Computed values

Task: estimate the PET-OMat-S (machine-learned potential) result for LuMn2Sn2 (I4/mmm) (remark: not the ground state).
Answer: elastic constant C44 34.11 GPa and ν_VRH 0.342

Task: estimate the MACE-MPA-0 (machine-learned potential) result for Cr2Ni2AgAu3 (Fmmm).
Answer: ΔEf 0.18 eV per atom

Q: What does PBEsol give for Pd4Ag5 (Immm)?
A: The lowest Γ-point phonon frequency excluding acoustic modes (imaginary reported as negative) is 71.30 cm^-1.

Q: What does rSCAN give for V2Sn (I4/mmm)?
A: The ΔEf is -0.09 eV per atom.